compound & space group & system & functional & remark & result \\
\hline
potassium metatantalate (KTaO3) & #148 & - & rSCAN & - & hole effective mass m_h* harmonically averaged over directions 2.236 m_0 \\
CuPt-ordered Ga0.5Al0.5As & #160 & germanium replacing arsenic (GeAs) (next to 1 Al and 3 Ga), 1 of 14 replaced & DFT-PBEsol & - & ΔE_sub 1.4 eV \\
GaIn2O6Sc & #146 & - & DFT-PBE & - & calculated largest energy gap near the Fermi level 2.496 eV; calculated energy separation between the highest filled and lowest empty states 2.496 eV \\
ordered Ga0.2Al0.8P & #44 & (100) surface, 7.7 Å slab & revPBE+D3(BJ) & doubtful: it includes the strain energy of another functional's geometry & surface energy σ 1.3 J/m^2 \\
CrB-type strontium monosilicide & - & (001) surface, 8.1 Å slab & DFT-PBE & - & mean nearest-neighbour (NN) spacing 2.829 Å; film thickness t from the outermost nuclear positions 6.608 Å; minimum atomic pair distance r_min 2.392 Å \\
ScAlGa6O12 & P1 & - & DFT-r2SCAN & - & hole effective mass m_h* harmonically averaged over directions 4.639 m_0 \\
As7Ga2In6P & #6 & neutral arsenic-on-indium antisite (AsIn) (site 4 of 6), pure-element reservoirs, 32-atom supercell & SevenNet-l3i5 (machine-learned potential) & - & E_f 1.3 eV \\
ordered Ge0.5Si0.5O2 & #14 & - & MACE-MPA-0+D3(BJ) (machine-learned potential) & - & mean atomic volume 9 A^3/atom \\
orthorhombic zinc monoantimonide & - & (010) surface, 3.9 Å slab & DFT (LDA) & - & valence band maximum below the vacuum level 4.7 eV \\
Li7Mg & #229 & - & PET-MAD-S 1.6 (machine-learned potential) & - & isotropic shear modulus μ (Hill approximation) 5.42 GPa; Young's modulus E in the Hill approximation 14.40 GPa; elastic stiffness c11 15.72 GPa; elastic stiffness c12 13.01 GPa; elastic stiffness c44 12.33 GPa; ω_max(Γ) of the simulation cell 315.6 cm^-1 \\
CoCuSn2 & #164 & neutral copper-on-cobalt antisite (CuCo), pure-element reservoirs, 36-atom supercell & PET-OMat-S (machine-learned potential) & - & E_f 0.1 eV \\
AsGaInN & #156 & sulfur replacing arsenic (SAs), 11.1% S-doped & revPBE & - & N(E) within ~0.4 eV of E_F 0.246 states/eV per atom \\
HfSSe & #156 & nanosheet, 2-layer-thick film & PBE+D3(BJ) & - & valence band maximum below the vacuum level 5.7 eV \\
Hf2SSe2Te & #156 & with +1.2% equibiaxial strain parallel to (0001) in the ordered crystal's frame & rSCAN & - & N(E) within ~0.4 eV of E_F 0.133 states/eV per atom \\
BiSbTe3 & #12 & nanosheet, 1 layer thick & GLLB-SC & doubtful & hole effective mass m_h* harmonically averaged over directions 0.280 m_0 \\
Ga2AlAs3 & Pm & neutral Ga-on-Al antisite (site 2 of 2), 24-atom cell, from the pure elements & DFT (LDA) & doubtful: it includes the strain energy of another functional's geometry & E_f 0.3 eV \\